DFT results

At the a mean-field microkinetic model on optB88-vdW//rev-vdW-DF2 (worse than guessing on published processes) level, thermally activated (plasma-free) ALD of CoSi2 on CoSi2(111) with Si termination, half-cycles in the order Co(CH2CHCH2)(CO)3, SiH3Cl (doses: 10 Pa for 2 s then 100 Pa for 10 s, with 5 s purges) (remark: this model missed its lab check; growth from the precursor alone may be false; the model has no sink for the precursor's carbon, so any that stays limits growth; some by-products' volatility is assumed; saturation is unsure, as dense layers rebuild the surface; no growth of CoSi2, with solid C favoured; that may be false, as this functional puts deposition too far uphill; not yet steady) shows a net Co growth per cycle at 100 °C of 0.018 atoms/nm² and a net Si growth per cycle at 100 °C of 0.036 atoms/nm².
According to a mean-field microkinetic model on r2SCAN+rVV10//rev-vdW-DF2 (worse than guessing on published processes), thermal ALD of CoSi on Co/Si-terminated CoSi(100) from Co(acac)3, then SiCl4, then H2 (doses: 10 Pa for 2 s then 100 Pa for 10 s then 100 Pa for 10 s, with 5 s purges, acac: acetylacetonate) (remark: this model missed its lab check; the model has no sink for the precursor's carbon, so any that stays limits growth; some by-products' volatility is assumed; the slab's lower magnetic state isn't used; self-limited growth; not yet steady) has a net Co growth per cycle at 400 °C of 0.71 atoms/nm² and a net Si growth per cycle at 400 °C of 0.77 atoms/nm².